{"compound": "AgIn2SbTe2", "space_group": "Cmc21", "system": "In vacancy", "method": "r2SCAN+rVV10 with HSE06 band edges", "remark": "further charges may be stable", "transition level above valence band (0/-1) [eV]": 0.07, "transition level below conduction band (0/-1) [eV]": 0.40, "transition level above valence band (-1/-2) [eV]": 0.26, "transition level below conduction band (-1/-2) [eV]": 0.21}